DFT results

We ran r²SCAN on HfPt4Zn2Ga (P4/mmm) and found that its states at the Fermi level per eV per atom of its element (Hf 5d) is 0.43, its states at the Fermi level per eV per atom of its element (Pt 5d) is 0.16, its states at the Fermi level per eV per atom of its element (Zn 3d) is 0.005, its states at the Fermi level per eV per atom of its element (Ga 4s) is 0.053 and its states at the Fermi level per eV per atom of its element (Ga 4p) is 0.23.
When LaPt4Zn (P-6m2) is calculated with r²SCAN, the states at the Fermi level per eV per atom of its element (La 5d) is 0.43, the states at the Fermi level per eV per atom of its element (La 4f) is 0.069, the states at the Fermi level per eV per atom of its element (Pt 5d) is 0.57 and the states at the Fermi level per eV per atom of its element (Zn 3d) is 0.011.
We ran r²SCAN on YZnAl (P63/mmc) and found that its states at the Fermi level per eV per atom of its element (Y 4d) is 1.15, its states at the Fermi level per eV per atom of its element (Zn 3d) is 0.023 and its states at the Fermi level per eV per atom of its element (Al 3p) is 0.37.
We ran r2SCAN+rVV10 on Ba6SbS4 (Cmcm) and found that its states at the Fermi level per eV per atom of its element (Ba 5d) is 0.24, its states at the Fermi level per eV per atom of its element (Sb 5s) is 0.004, its states at the Fermi level per eV per atom of its element (Sb 5p) is 0.035 and its states at the Fermi level per eV per atom of its element (S 3p) is 0.011.
We ran r²SCAN on CuAuSe4 (P2/c) and found that its states at the Fermi level per eV per atom of its element (Cu 3d) is 0.017, its states at the Fermi level per eV per atom of its element (Au 5d) is 0.010 and its states at the Fermi level per eV per atom of its element (Se 4p) is 0.019.
When Zr2RhPt9 (P4/mmm) is calculated with r²SCAN, the states at the Fermi level per eV per atom of its element (Zr 4d) is 0.25, the states at the Fermi level per eV per atom of its element (Rh 4d) is 2.05 and the states at the Fermi level per eV per atom of its element (Pt 5d) is 0.60.
When Y6Si2TeSe3 (C2/m) is calculated with r2SCAN+rVV10, the states at the Fermi level per eV per atom of its element (Y 4d) is 0.47, the states at the Fermi level per eV per atom of its element (Si 3p) is 0.095, the states at the Fermi level per eV per atom of its element (Te 5s) is 0.003, the states at the Fermi level per eV per atom of its element (Te 5p) is 0.076 and the states at the Fermi level per eV per atom of its element (Se 4p) is 0.053.
When Hf2Ag (I4/mmm) is calculated with r²SCAN, the states at the Fermi level per eV per atom of its element (Hf 5d) is 0.31 and the states at the Fermi level per eV per atom of its element (Ag 4d) is 0.029.